Computed values

[HSE06 on r2SCAN geometries] ZnSe (F-43m), intrinsic stacking fault on (111), under 2% compressive biaxial strain in the plane (remark: not checked against measurements): planar fault energy = 9.0 mJ/m²
[r2SCAN-D4//ωB97X-D3(BJ)] the reactant complex of the gas-phase ligand exchange SiCl(CH3)3 + AlH3 → SiHCl(CH3)2 + AlH2(CH3), singlet (remark: not checked against measurements): H(298 K) − ΣH(free reactants, 298 K) = -49.0 kJ/mol
[rev-vdW-DF2//r2SCAN+rVV10] thiophene adsorbed on a free monolayer of MoS2, not dissociated, surface concentration 0.72E14 cm-2 (remark: not checked against measurements): Ead (negative values indicate attraction to the surface) = -0.45 eV
[B2GP-PLYP-D3(BJ)//ωB97X-D3(BJ)] gas-phase DI channel e⁻ + TaF5(PH3) → 2e⁻ + TaF4(PH3)⁺ + F (remark: not checked against measurements): thermodynamic threshold (T = 0 K) = 12.76 eV
[hybrid DFT (HSE06)] quartz (silicon(IV) oxide) (No. 154), point defect V_O, spin-polarized, total moment 0 μB at charge state 0 and 1 μB at charge state -1 (remark: the same atoms are lower as another defect; from an extrapolated curve; such values missed their lab check): relaxation energy in charge state -1, from the equilibrium geometry of charge state 0 = 1.91 eV, Huang–Rhys factor in charge state -1, starting from the geometry of charge state 0 = 58
[r2SCAN-D4//ωB97X-D3(BJ)] gas-phase reaction e + SiF3(NH2) → NH2⁺ + SiF3 + 2e (remark: not checked against measurements): thermodynamic threshold (T = 0 K) = 15.88 eV
[DFT (r2SCAN)] amorphous oxide with a metal composition of In:Ga:Zn = 2:1:2, O atom (neighbours Ga at 1.86 Å (which has 4 O), Zn at 1.94 Å (3 O), Zn at 2.05 Å (4 O), Zn at 2.06 Å (4 O); 2.91 Å from the defect) at an O vacancy (charge +1; the missing O was bonded to 2 In and 2 Zn; nearest metals Zn at 1.8 Å, Zn at 1.9 Å, In at 2.2 Å, In at 2.6 Å and Ga at 3.3 Å) (remark: a learned potential made the glass; it may ionize in a larger cell; this form is never the stable one in HSE06): spin-up minus spin-down s-electron count in the atomic PAW sphere = 0.007 electrons, spin-up minus spin-down p occupancy of the atom's PAW sphere = 0.046 electrons
[DFT (r2SCAN)] wurtzite ZnO (P63mc), interstitial H next to interstitial H, charge 0, atom: O with 4 Zn at 1.96 to 2.01 Å, 2.2 Å from the defect: O Bader charge q (ground state) = -1.27 e, Bader charge difference Δq of O (defective minus pristine crystal) = 0.00 e
[r2SCAN-D4/SMD//B3LYP-D4] the aqueous reaction HCl + Ta(O)(OH)2(NHTa(O)(OH)2) → Ta(O)(OH)2(NH2) + Ta(O)Cl(OH)2, undissociated molecules at 1 mol/L in pure water, no explicit solvent (remark: checked against only a few measurements): reaction free energy at 25 °C = -67.9 kJ/mol
[LC-ωPBE] Si dangling bond (three C back-bonds) near the nitrided SiO2/4H-SiC(0001) and (000-1) interfaces, 0.7 Å into the 4H-SiC from interface 1, the Si face, (0001), of 4H-SiC against nitrided SiO2, total charge 0, reaction: Si• + H2 → Si-H + H (remark: one path at one site in one model; the end is hardly a minimum; the same calculation in HSE06 missed its lab check): EFS − E(DB⁰) − E(H2, gas) = 0.73 eV
[DFT (LDA)] wurtzite-structure Al0.67Sc0.33N with 16.7% of its cation sites occupied by Lu, zero stress, single Al24Sc16Lu8N48 SQS, homogeneous polarization switching via the nonpolar h-BN-like phase (remark: not checked against measurements): polarization switching barrier = 30.4 meV per formula unit, energy of the polarization-reversed state with respect to the starting state, for a fixed dopant arrangement = 0.5 meV per formula unit, spontaneous polarization Ps (half the switched charge along c) = 80.0 μC cm⁻²
[PBEsol ΔSCF on r2SCAN+rVV10 geometries] Mo(110), with half a layer of O in threefold hollows (2×1), surface Mo atom (bonded to O and 10 Mo, and to O of the adsorbate; 1.1 Å below the adsorbate-free surface's top heavy atom) beside the adsorbed product of the step H2O → OH* + H* (H2O dissociates at a bond to H), coverage 0.89 per nm² (remark: the product may have lower forms): EB(Mo 3d5/2) (EF = 0, calibrated to one experimental line) = 228.12 eV, ΔBE(Mo 3d5/2) vs. the substrate peak = 0.22 eV